compound, space group, system, method, E_vac − EF [eV]
(100)-oriented tetragonal YPdAs2 surface, #129, 12.0 Å thick film, TM, 4.07